Simulation summary

formula; symmetry; system; theory; remark; average volume per atom [Å³ per atom]
Hf₄InGeN₂; P6̄m2, #187; -; DFT-PBEsol; -; 15.7
ZnCrF₆; R3̄, #148; ε_[0001] = -1.2%, uniaxial; DFT-HSE06; -; 12.9
ZrSn2; I4/mcm; -; PET-MAD-S 1.6 (machine-learned potential); doubtful; 26.3
ordered Cd₀.₅Zn₀.₅Se; P6₃mc, #186; -; DFT-PBEsol; -; 25.2
YCu₂Al₃; P6/mmm, #191; -; MACE-MPA-0 (machine-learned potential); -; 16.8
V₂Cu₃Ir₃; P6̄m2, #187; -; DFT-PBEsol; -; 12.8
Pd2InGa; Cmmm; -; DFT-r2SCAN; -; 16.0
Sc3Hf2AlRh6; Immm; -2.4% biaxial strain in the (010) plane; r2SCAN+SOC; -; 16.2